Calculations on a nearest-neighbor V(N)–Si(N) pair in beta-Si3N4 (-1 charge state, spin-1/2, at N sites with 3 and 3 Si neighbors at average distances of 1.74 and 1.74 Å respectively, near-C1 symmetry) with DD-PBE0 on HSE06 geometries (remark: this charge is never the stable one) yield a N↑ − N↓ summed over all N atoms of 0.24 electrons and a N↑ − N↓ summed over all Si atoms of 0.76 electrons.
Calculations on Zn(Si) in Si2N2O [Cmc21] (0 charge state, S = 1, near-C1 symmetry) with r2SCAN on HSE06 geometries yield a N↑ − N↓ summed over all N atoms of 1.78 electrons, a N↑ − N↓ summed over all O atoms of 0.15 electrons, a N↑ − N↓ summed over all Si atoms of 0.00 electrons and a N↑ − N↓ summed over all Zn atoms of 0.06 electrons.
Calculations on a nearest-neighbor N(i)–Sn(Si) pair in c-Si (spin-1/2 center with charge 0, near-Cs symmetry) with HSE (remark: sensitive to the k-mesh) yield a N↑ − N↓ summed over all N atoms of 0.01 electrons, a N↑ − N↓ summed over all Si atoms of 0.95 electrons and a N↑ − N↓ summed over all Sn atoms of 0.04 electrons.
Calculations on interstitial N in wurtzite ZnO [P63mc] (charge +1, spin 1, about Cs symmetry) with r2SCAN on HSE06 geometries yield a N↑ − N↓ summed over all N atoms of 1.12 electrons, a N↑ − N↓ summed over all O atoms of 0.72 electrons and a N↑ − N↓ summed over all Zn atoms of 0.16 electrons.